First-principles data

| Formula | Symmetry | Method | Result |
|---|---|---|---|
| tetragonal Sc4Mg3Zr | No. 123 | r2SCAN meta-GGA | interband ε2 (3 eV) 9.9; interband ε2 (5 eV) 6.0 |
| orthorhombic Y2Zn3In | No. 69 | r2SCAN meta-GGA | interband ε2 (3 eV) 9.5; interband ε2 (5 eV) 8.1 |
| monoclinic Ba2Ni5Ge4 | No. 12 | r2SCAN meta-GGA | interband ε2 (0.5 eV) 53; interband ε2 (0.75 eV) 31; interband ε2 (1 eV) 21; interband ε2 (1.25 eV) 18; interband ε2 (1.5 eV) 16; interband ε2 (2 eV) 13 |
| La2NiGaSi2 | Imm2 | r2SCAN meta-GGA | interband ε2 (0.5 eV) 35; interband ε2 (0.75 eV) 35; interband ε2 (1 eV) 27; interband ε2 (1.25 eV) 19; interband ε2 (1.5 eV) 15; interband ε2 (2 eV) 17 |
| Mo2Rh5Pt5 | C2/m | r2SCAN meta-GGA | interband ε2 (3 eV) 21; interband ε2 (5 eV) 6.1 |
| orthorhombic Ir2AuZn8 | No. 65 | r2SCAN meta-GGA | interband ε2 (3 eV) 14; interband ε2 (5 eV) 7.2 |
| tetragonal Pd4Bi3 | No. 139 | r2SCAN meta-GGA | interband ε2 (0.5 eV) 114; interband ε2 (0.75 eV) 69; interband ε2 (1 eV) 42; interband ε2 (1.25 eV) 28; interband ε2 (1.5 eV) 24; interband ε2 (2 eV) 19 |
| BaAu6Ge3 | R3 | r2SCAN meta-GGA | interband ε2 (3 eV) 11; interband ε2 (5 eV) 5.8 |
| tetragonal La2RuRh3Ge4 | No. 115 | r2SCAN meta-GGA | interband ε2 (3 eV) 9.5; interband ε2 (5 eV) 9.6 |
| monoclinic Sc2RuGa2 | No. 12 | r2SCAN meta-GGA | interband ε2 (3 eV) 15; interband ε2 (5 eV) 8.5 |
| orthorhombic Sc3Hf2Zr3 | No. 71 | r2SCAN meta-GGA | interband ε2 (0.5 eV) 79; interband ε2 (0.75 eV) 54; interband ε2 (1 eV) 43; interband ε2 (1.25 eV) 34; interband ε2 (1.5 eV) 26; interband ε2 (2 eV) 14 |
| orthorhombic CaAu5Al2 | No. 71 | r2SCAN meta-GGA | interband ε2 (3 eV) 5.0; interband ε2 (5 eV) 4.6 |
| Sc6Mg2O | Fm-3m | r2SCAN meta-GGA | interband ε2 (0.5 eV) 62; interband ε2 (0.75 eV) 47; interband ε2 (1 eV) 36; interband ε2 (1.25 eV) 22; interband ε2 (1.5 eV) 19; interband ε2 (2 eV) 12 |
| hexagonal Cu2Ga | No. 189 | r2SCAN meta-GGA | interband ε2 (0.5 eV) 40; interband ε2 (0.75 eV) 27; interband ε2 (1 eV) 24; interband ε2 (1.25 eV) 19; interband ε2 (1.5 eV) 17; interband ε2 (2 eV) 17 |
| tetragonal CaSnS2F | No. 129 | r2SCAN+rVV10 | interband ε2 (3 eV) 2.0; interband ε2 (5 eV) 4.8 |
| tetragonal WPt3 | No. 139 | r2SCAN meta-GGA | interband ε2 (0.5 eV) 43; interband ε2 (0.75 eV) 34; interband ε2 (1 eV) 41; interband ε2 (1.25 eV) 33; interband ε2 (1.5 eV) 29; interband ε2 (2 eV) 28 |